GaAlSbBi in R3m, rhombohedral, (11-20) surface plane, 6.7 Å thick film by MACE-MPA-0 (machine-learned potential) → γ_surf 0.38 J m⁻²
ScAlGaN3 in C2/c, monoclinic, (010) surface plane, 4.6 Å thick film by PBE → γ_surf 1.92 J m⁻²
Sn2CGe in P63mc, (10-10) surface, 16.9 Å film by r2SCAN (remark: doubtful: it includes the strain energy of another functional's geometry) → γ_surf 0.50 J m⁻²
Pt2GeSi in Pmc21, orthorhombic, (010) surface plane, 18.1 Å thick film by AM05 (remark: doubtful: it includes the strain energy of another functional's geometry) → γ_surf 1.89 J m⁻²
Ru2PtNi in P4mm, tetragonal, (110) surface plane, 3.8 Å thick film by MACE-MPA-0 (machine-learned potential) → γ_surf 2.35 J m⁻²
Ga2AlAs3 in P3m1, trigonal, (11-20) surface plane, 6.1 Å thick film by PBEsol (remark: doubtful: it includes the strain energy of another functional's geometry) → γ_surf 0.77 J m⁻²
Li4Cl3Br in R-3m, rhombohedral, (11-20) surface plane, 9.3 Å thick film by r²SCAN+D3(BJ) (remark: doubtful: it includes the strain energy of another functional's geometry) → γ_surf 0.49 J m⁻²
CrCo2 in I4/mmm, tetragonal, (001) surface plane, 10.3 Å thick film by MEAM (force field) → γ_surf 1.77 J m⁻²
ferrite (elemental iron), (001) surface plane, 15.6 Å thick film by MEAM (force field) → γ_surf 2.51 J m⁻² [experimental value: Fe (Im-3m): mean surface energy 1.95 J/m² (in ultra high vacuum or helium)]
marcasite iron ditelluride in Pnnm, orthorhombic, (010) surface plane, 18.8 Å thick film by PBE (remark: doubtful) → γ_surf 0.83 J m⁻²
magnesium monoxide in Fm-3m, cubic, (110) surface plane, 7.5 Å thick film by rigid-ion Morse (force field) → γ_surf 2.02 J m⁻² [experimental value: MgO (Fm-3m): mean surface energy 1.2 J/m² (approximate experimental value)]
YNbO4 in Imm2, (010) surface, 9.9 Å film by PET-OMat-S (machine-learned potential) → γ_surf 0.77 J m⁻²